First-principles data

Calculations on the Zr-F complex formed by replacing two Cu atoms with one Zr and one F in Cu (Fm-3m) (cell with 108 lattice sites, actual separation 2.05 Å, nominal site separation 2.53 Å, 4 mutual host neighbours) with r2SCAN yield a shortest F-Cu distance of 2.52 Å and a displacement of F off the lattice site of 0.22 Å.